Calculated properties

crystal; space group; theory; result
ordered La₃In₀.₅Ga₀.₅; P4/mmm; DFT-r2SCAN; "magnitude of CQ(Ga) 2.32 MHz; highest zero-field quadrupole resonance frequency of the Ga nuclei 1.16 MHz"
BeTe₂Zn; I-42d; r2SCAN+rVV10; "magnitude of CQ(Be) 0.029 MHz; highest zero-field quadrupole resonance frequency of the Be nuclei 0.015 MHz; EFG tensor eigenvalue Vzz for Te -1.52 ×10²¹ V/m²; Te quadrupolar asymmetry parameter ηQ 0.15"
CeGaNi; Pnma; DFT-r2SCAN; "magnitude of CQ(Ga) 9.00 MHz; highest zero-field quadrupole resonance frequency of the Ga nuclei 4.66 MHz"
RuTaTi₄; C2/m; DFT-r2SCAN; "magnitude of CQ(Ru) 62.1 MHz; highest zero-field quadrupole resonance frequency of the Ru nuclei 18.4 MHz"
MgPtIn4; I4/mcm; DFT-r2SCAN; "magnitude of CQ(In) 102 MHz; highest zero-field quadrupole resonance frequency of the In nuclei 16.4 MHz"
In₂NiSc; Cmcm; DFT-r2SCAN; "magnitude of CQ(Ni) 8.69 MHz; highest zero-field quadrupole resonance frequency of the Ni nuclei 4.82 MHz; EFG tensor eigenvalue Vzz for In 8.20 ×10²¹ V/m²; In quadrupolar asymmetry parameter ηQ 0.01; magnitude of CQ(In) 153 MHz; highest zero-field quadrupole resonance frequency of the In nuclei 25.5 MHz"
Br₇Hg₂Na₂Rb; Imm2; r2SCAN+rVV10; "magnitude of CQ(Na) 1.61 MHz; highest zero-field quadrupole resonance frequency of the Na nuclei 0.903 MHz"
Cs₄H₆Os; Im-3m; r2SCAN+rVV10; "magnitude of CQ(H) 0.068 MHz; highest zero-field quadrupole resonance frequency of the H nuclei 0.051 MHz"
MoTi₂; I4/mmm; DFT-r2SCAN; "magnitude of CQ(Mo) 2.27 MHz; highest zero-field quadrupole resonance frequency of the Mo nuclei 0.680 MHz"
Bi₃Pt₃Sr; P6₃/m; r2SCAN+rVV10; "magnitude of CQ(Bi) 207 MHz; highest zero-field quadrupole resonance frequency of the Bi nuclei 34.6 MHz"
NiGaCr4Se8; F-43m; DFT-r2SCAN; "magnitude of CQ(Ga) 3.29 MHz; highest zero-field quadrupole resonance frequency of the Ga nuclei 1.64 MHz; EFG tensor eigenvalue Vzz for Cr -0.44 ×10²¹ V/m²; Cr quadrupolar asymmetry parameter ηQ 0.31; magnitude of CQ(Cr) 1.58 MHz; highest zero-field quadrupole resonance frequency of the Cr nuclei 0.801 MHz"
InScZn₂; P4/mmm; DFT-r2SCAN; "magnitude of CQ(Zn) 7.85 MHz; highest zero-field quadrupole resonance frequency of the Zn nuclei 2.35 MHz; EFG tensor eigenvalue Vzz for In 11.2 ×10²¹ V/m²; In quadrupolar asymmetry parameter ηQ 0.00; magnitude of CQ(In) 210 MHz; highest zero-field quadrupole resonance frequency of the In nuclei 35.0 MHz"